Computed values

At the LDA level, ordered Cd<sub>0.75</sub>Hg<sub>0.25</sub>TlCl [I-42m] (remark: doubtful: it includes the strain energy of another functional's geometry) shows an energy of mixing from HgTlCl and CdTlCl in the P4/nmm structure of -6.971 meV/atom.